ZnTe (F-43m); r²SCAN; total magnetic moment per atom 0.00 μB/atom
trigonal calcium metavanadate (P-3); r²SCAN; total magnetic moment per atom 0.00 μB/atom
tetragonal SrMg3GeN4 (P42/m); r²SCAN; total magnetic moment per atom 0.00 μB/atom
cubic Cr2SiTe4 (Fd-3m); r²SCAN; total magnetic moment per atom 0.96 μB/atom
tetragonal Co2VO4 (P41); r2SCAN+U; total magnetic moment per atom 0.14 μB/atom [lab value: Co2VO4 (spinel, Fd-3m): saturation moment per atom = 0.03 μB]
tetragonal Zn5Ga9Ge5BN20 (I-4); r²SCAN; total magnetic moment per atom 0.00 μB/atom
TaW2GeSi5 (P4/nmm); r²SCAN; total magnetic moment per atom 0.00 μB/atom
tetragonal Hf2Nb2In (P4/nmm); PBEsol; total magnetic moment per atom 0.00 μB/atom
orthorhombic CaMgZn2O4 (Cmc21); r²SCAN; total magnetic moment per atom 0.00 μB/atom
tetragonal KBa4Be4V2O6(BO3)4ICl2 (P42nm); PBEsol; total magnetic moment per atom 0.00 μB/atom
Cs2Hf7O15 (C2/m); r²SCAN; total magnetic moment per atom 0.00 μB/atom
NiTiGe2O7 (P1); r2SCAN+U; total magnetic moment per atom 0.00 μB/atom
NiPt3Ge4Te4 (R3); r2SCAN+rVV10; total magnetic moment per atom 0.00 μB/atom
rhombohedral Ge5Te4I (R-3m); r2SCAN+rVV10; total magnetic moment per atom 0.00 μB/atom
cubic perovskite BaMoO3; r2SCAN+rVV10; total magnetic moment per atom 0.00 μB/atom
BiC2H2TeCl (P3); rev-vdW-DF2; total magnetic moment per atom 0.00 μB/atom